| compound | symmetry | functional | remark | formation energy [eV per atom] |
|---|---|---|---|---|
| TaRuCo2 | I4/mmm | GGA-PBEsol | - | -0.18 |
| triclinic As2Be2GeP2Si | P1, triclinic | MACE-MPA-0+D3(BJ) (machine-learned potential) | - | -0.25 |
| tetragonal CoIrMo2 | P4/mmm, tetragonal | MS0 | doubtful: it includes the strain energy of another functional's geometry | -0.10 |
| tetragonal In2Rh2Sn | P4/mbm, tetragonal | rev-vdW-DF2 | doubtful: it includes the strain energy of another functional's geometry | -0.14 |
| Fe3CoNi4 | R3m | r²SCAN | doubtful | 0.01 |
| Ba5SrS6 | C2/m | HSE | - | -2.31 |
| rhombohedral In2SSc2 | R-3m, rhombohedral | r²SCAN | - | -1.05 |
| orthorhombic La3N3Ni2PSb | Cmcm, orthorhombic | GGA-PBEsol | - | -1.07 |
| La2YSbP | Pmc21 | HSE | doubtful: it includes the strain energy of another functional's geometry | -1.31 |
| hexagonal LiNaO2 | P6_3/mmc, hexagonal | WC | doubtful: it includes the strain energy of another functional's geometry | -1.37 |
| trigonal AlGa2Ni3 | P-3m1, trigonal | HSE | doubtful: it includes the strain energy of another functional's geometry | -0.54 |
| rhombohedral GaO3Y | R-3c, rhombohedral | SevenNet-0 (machine-learned potential) | - | -2.68 |